Formula, System, Functional, Remark, Result
reaction HfCl(OH)3(g) + e⁻ → Hf(OH)3⁺(g) + Cl(g) + 2e⁻, -, ωB97M-V//ωB97X-D3(BJ), not checked against measurements, "Eth (thermochemical, 0 K) 11.79 eV"
pair of neutral S and W atoms in vacuum, "lowest state found, V(r)/(Z_1Z_2e²/4πε_0r)", scalar-relativistic r²SCAN, "not checked against measurements; lacks spin-orbit coupling, which matters here", screening function φ(1.5 Å) 0.000737; screening function φ(1.6 Å) 0.000262; screening function φ(1.8 Å) -0.000298; screening function φ(2 Å) -0.000526
the gas-phase reaction TiCl3(NMe2) → TiHCl3 + MeN=CH2, -, r²SCAN-D4//PBE0-D3(BJ), not checked against measurements; the saddle lies below the separated products, "enthalpy of activation, ΔH‡, at T = 298 K for one step 216.6 kJ/mol"
clean Si(100)-p(2×2) surface with asymmetric dimers, "Zr atom (in Cl2Zr; bonded to 2 Cl, and to 3 Si of the surface) of reacted ZrCl4 (split into Cl2Zr (on Si) and 2 × Cl (on Si)), adsorption density 0.85 nm⁻²", r²SCAN ΔSCF on r²SCAN+rVV10 geometries, "its lab check passed, but had no case like this; its calibration, in a metal, may not carry over; other products may be lower; less sure, as electrons probably drifted into a level that the hole pulls down; less sure for a transition metal in a compound", Zr 3d5/2 XPS binding energy referred to the vacuum level of the surface before adsorption and calibrated to a single measured peak 185.70 eV